Computed values

bare Ru(0001), reaction Ru(tmm)(CO)3 → C7H5O3Ru* + H* (by C-H scission; Ru(tmm)(CO)3 = tricarbonyl(trimethylenemethane)ruthenium) at a full inhibitor layer of diethyl sulfide (bound by Et2S → C2H5S* + C2H5*; 2.5 per nm²), 1.57 nm² cell, gas at 10 Pa by transition-state theory on r²SCAN+rVV10 (remark: not checked against measurements; from a constrained structure, not a true saddle; the inhibitors move aside, over an unknown barrier; the top may be a constrained point on the way into the layer; with estimated vibrations) => log10 of the attempt frequency for reaction from the adsorbed state in s⁻¹ at 250 °C 12.8, log10 of the surface reaction rate constant relative to the adsorbed state, k in s⁻¹, T = 250 °C 3.3
clean (110) surface of tungsten, reaction Hf(NMe2)4 → C8H23HfN4* + H* (by C-H scission; Hf(NMe2)4 = tetrakis(dimethylamido)hafnium) at a full inhibitor layer of pinacolborane (bound by HBpin → BC6H12O2* + ½ H2; 2.7 per nm²), less one molecule per cell,, surface cell area 1.48 nm², p = 10 Pa by transition-state theory on rev-vdW-DF2//r²SCAN+rVV10 (remark: not checked against measurements; other bonds change too; with estimated vibrations) => log10 of the reverse rate constant in s⁻¹ at 250 °C 0.3
amorphous MoO3 with 4.1 × 10¹⁴ OH/cm² (model of Mo native oxide), reaction O-H* + MoO2Cl2 → O-MoO2Cl* + HCl at a full inhibitor layer of pyridine (bound by pyridine → C5H4N* + H*; 2.0 per nm²), simulation cell cross-section 1.46 nm² by r²SCAN+rVV10 (remark: not checked against measurements; a structure isn't fully relaxed; one patch of a glass that a learned potential made) => reaction energy including product desorption, relative to the separated reactants -0.39 eV
amorphous HfO2 film surface with an areal OH density of 6.7/nm², reaction [C7H17NO2Si]H* + Hf(NMe2)4 → [C7H17NO2Si]Hf(NMe2)3* + HNMe2 (Hf(NMe2)4 = tetrakis(dimethylamido)hafnium) at a full inhibitor layer of (3-aminopropyl)triethoxysilane (bound by APTES + H* → SiC7H18NO2* + C2H6O; 1.7 per nm²), less one molecule per cell,, surface cell area 1.19 nm², p = 10 Pa by transition-state theory on HSE06-D3(BJ)//r²SCAN+rVV10 (remark: not checked against measurements; one patch of a glass that a learned potential made; the reference layer relaxed to a lower form; with estimated vibrations) => log10 of the surface reaction rate constant relative to the adsorbed state, k in s⁻¹, T = 250 °C -3.1
amorphous SiO2 film surface with an areal OH density of 4.1/nm², tricarbonyl(trimethylenemethane)ruthenium adsorbed on a full inhibitor layer of benzoic acid (bound by PhCOOH + OH* → C7H5O2* + H2O; 3.4 per nm²), surface cell area 1.45 nm², p = 10 Pa by transition-state theory on optB88-vdW//r²SCAN+rVV10 (remark: not checked against measurements; one patch of a glass that a learned potential made; the slab has a lower form; with estimated vibrations) => lg θeq for molecular adsorption at 250 °C, with no reactions considered -6.9
bare Pt(111), reaction [C2H3O2]* + MoO2Cl2 → Cl* + [C2H3O2]MoO2Cl* at a full inhibitor layer of acetic acid (bound by AcOH → C2H3O2* + ½ H2; 7.2 per nm²), 1.67 nm² cell by r²SCAN+rVV10 => Bader charge on the reacting Pt atom in the transition state 0.03 e, Bader charge on the reacting O atom in the transition state -1.17 e, Bader charge on the reacting Mo atom in the transition state 2.50 e, Bader charge on the reacting Cl atom in the transition state -0.49 e
clean (110) surface of molybdenum, H2 adsorbed on a full inhibitor layer of pivalic acid (bound by tBuCOOH → C5H9O* + O* + ½ H2; 2.6 per nm²), simulation cell cross-section 1.54 nm² by transition-state theory on optB88-vdW//r²SCAN+rVV10 (remark: r2SCAN+rVV10 missed its lab check on layers' densities and losses) => base-10 logarithm of the rate constant for desorption of the intact molecule in s⁻¹ at 150 °C 12.9, base-10 logarithm of the rate constant for desorption of the intact molecule in s⁻¹ at 250 °C 12.9, base-10 logarithm of the rate constant for desorption of the intact molecule in s⁻¹ at 350 °C 12.9, base-10 logarithm of the rate constant for desorption of the intact molecule in s⁻¹ at 450 °C 12.9
TiN (100), bare, reaction [C6H6N]* + Ru(chd)(CO)3 → [C6H6N]Ru(chd)(CO)2* + CO (Ru(chd)(CO)3 = tricarbonyl(1,3-cyclohexadiene)ruthenium) at a full inhibitor layer of aniline (bound by aniline → C6H6N* + ½ H2; 4.5 per nm²), less one molecule per cell,, surface cell area 1.78 nm², p = 10 Pa by transition-state theory on r²SCAN+rVV10 (remark: not checked against measurements; a spectator ligand has slipped on or left its metal; an unconfirmed saddle; the separated products may be too high; with estimated vibrations) => log10 of the net rate per site in s⁻¹ at 150 °C, for this reaction in the absence of competing ones -22.4, log10 of the net rate per site in s⁻¹ at 250 °C, for this reaction in the absence of competing ones -18.5, log10 of the net rate per site in s⁻¹ at 350 °C, for this reaction in the absence of competing ones -15.8
amorphous Al2O3 with 7.2 OH per nm², reaction O-H* + WCl5 → O-WCl4* + HCl at a full inhibitor layer of acetylacetone (enol) (bound by Hacac + OH* → C5H7O2* + H2O; 3.6 per nm²), less one molecule per cell,, 1.11 nm² cell, gas at 10 Pa by transition-state theory on optB88-vdW//r²SCAN+rVV10 (remark: not checked against measurements; a product has no bond to the surface, and might desorb; a surface atom is drawn up, over an unknown barrier; from a constrained structure, not a true saddle; one patch of a glass that a learned potential made; the slab has a lower form; the top may be a constrained point on the way into the layer; with estimated vibrations) => log10 of the reverse rate constant in s⁻¹ at 400 °C 4.3
Si(100)-(2×1), with one H on each dimer atom, reaction Mo(NtBu)2(NMe2)2 → MoC12H30N4(H)* (in which the surface's Si-H bond parts, with what it took from the surface in brackets; Mo(NtBu)2(NMe2)2 = bis(tert-butylimido)bis(dimethylamido)molybdenum), 2.36 nm² cell, gas at 10 Pa by transition-state theory on optB88-vdW//r²SCAN+rVV10 (remark: r2SCAN+rVV10 missed its lab check on sticking probabilities; from a constrained structure, not a true saddle; with estimated vibrations) => log10 of the surface reaction rate constant relative to the adsorbed state, k in s⁻¹, T = 250 °C 9.1
clean (111) surface of copper, reaction Al(iBu)3 → C12H26Al* + H* (by C-H scission; Al(iBu)3 = triisobutylaluminium) at a full inhibitor layer of aniline (bound by aniline → C6H6N* + ½ H2; 5.4 per nm²), less one molecule per cell,, simulation cell cross-section 1.48 nm² by r²SCAN+rVV10 => Bader charge on the reacting Cu atom in the transition state -0.01 e, Bader charge on the reacting C atom in the transition state -0.20 e, Bader charge on the reacting H atom in the transition state -0.17 e
β-Si3N4(0001) surface terminated with 6.0 Si-H and 6.0 NH groups per nm², reaction Si-H* + HfCp(NMe2)3 → Si-Hf(C5H5)(NMe2)2* + HNMe2 (HfCp(NMe2)3 = (cyclopentadienyl)tris(dimethylamido)hafnium), surface cell area 1.50 nm², p = 10 Pa by transition-state theory on ωB97M-V//r²SCAN+rVV10 (remark: r2SCAN+rVV10 missed its lab check on sticking probabilities; a lower path may exist; with estimated vibrations) => log10 of the net rate per site in s⁻¹ at 150 °C, for this reaction in the absence of competing ones -20.8, log10 of the net rate per site in s⁻¹ at 250 °C, for this reaction in the absence of competing ones -17.9, log10 of the net rate per site in s⁻¹ at 350 °C, for this reaction in the absence of competing ones -15.9, log10 of the net rate per site in s⁻¹ at 450 °C, for this reaction in the absence of competing ones -14.4
wurtzite CoO(0001) with 5.7 bridging OH per nm² (a model of native cobalt oxide), reaction O-H* + Ru(tmm)(CO)3 → O-Ru(CO)3(tmm·H)* (Ru(tmm)(CO)3 = tricarbonyl(trimethylenemethane)ruthenium) at a full inhibitor layer of 3-hexyne (bound by hexyne + H* → C6H11*; 2.8 per nm²), less one molecule per cell,, surface cell area 1.40 nm², p = 10 Pa by transition-state theory on r²SCAN+rVV10 (remark: not checked against measurements; with estimated vibrations) => log10 of the attempt frequency for reaction from the adsorbed state in s⁻¹ at 250 °C 12.9, log10 of the surface reaction rate constant relative to the adsorbed state, k in s⁻¹, T = 250 °C 0.6
clean (111) surface of iridium, tetrakis(dimethylamido)hafnium adsorbed on a full inhibitor layer of aniline (bound by aniline → aniline*; 1.3 per nm²), surface cell area 1.59 nm², p = 10 Pa by transition-state theory on r²SCAN+rVV10 (remark: not checked against measurements; with estimated vibrations) => lg θeq for molecular adsorption at 250 °C, with no reactions considered -3.0